| compound | space group | functional | interband ε2 (0.5 eV) | interband ε2 (0.75 eV) | interband ε2 (1 eV) | interband ε2 (1.25 eV) | interband ε2 (1.5 eV) | interband ε2 (2 eV) |
|---|---|---|---|---|---|---|---|---|
| Hf3Ti7Ga3Sb3 | P-62m | r2SCAN | 50 | 32 | 32 | 29 | 27 | 22 |